Calculated properties

rigid-ion Morse (force field) predicts that BaSr3O4 (Pm-3m, no. 221) has a mixing energy relative to SrO and BaO in the Fm-3m structure of 31.22 meV atom⁻¹.
PET-OMAD-S (machine-learned potential) gives Ba3SrO4 (Pm-3m, no. 221) (remark: doubtful: the cell and its end members may not have kept one structure) a mixing energy relative to SrO and BaO in the Fm-3m structure of 36.47 meV atom⁻¹.